Crystal  System  Method  Remark  Result
slab model of the monoclinic ZrO2 (100) surface (P21/c, free-standing, 6 cation layers)  in-plane cell optimized, areas taken as A0 (as cut), no surface passivation  r2SCAN on r2SCAN+rVV10 geometries  not checked against measurements  surface energy γ (mean of both faces) 1.7 J m⁻²; ΔE_tot w.r.t. the bulk P21/c phase 496.8 meV per cation; abs. face-to-face vacuum-level offset 0.00 eV
freestanding HfO2 membrane with (111) faces and 5 cation layers, derived from the polar oIII polymorph (Pca2_1)  polar along c, each face carrying 4 H2O per 45 Å² cell, with 1 H⁺ fewer on the positive face and 1 more on the negative face  one-shot HSE06 on r2SCAN+rVV10 orbitals and geometries  not checked against measurements  surface energy γ (mean of both faces, relative to the crystal and free H2O at 0 K) -0.2 J m⁻²; energy with respect to the bulk monoclinic (P21/c) phase and isolated H2O at 0 K 16.0 meV per cation; ΔE_bulk of the parent phase relative to the m-phase (P21/c) 71.9 meV per cation; change in total energy per cell when the adsorbate-free film takes up H2O (negative if stabilizing) -8.724 eV
a free-standing (100) film of 7 cation layers cut from monoclinic (P21/c) Hf0.5Zr0.5O2  Hf and Zr in alternate planes, bare  LDA on r2SCAN+rVV10 geometries  not checked against measurements  surface energy γ (mean of both faces) 2.2 J m⁻²; ΔE_tot w.r.t. the bulk P21/c phase 532.4 meV per cation; abs. face-to-face vacuum-level offset 0.19 eV
freestanding (100)-oriented brookite (Pbca) TiO2 film 10 cation layers thick  indices in the a, b, c = 9.2, 5.4, 5.1 Å setting, adsorbate-free  one-shot HSE06 on r2SCAN+rVV10 orbitals and geometries  not checked against measurements  surface energy γ (mean of both faces) 1.0 J m⁻²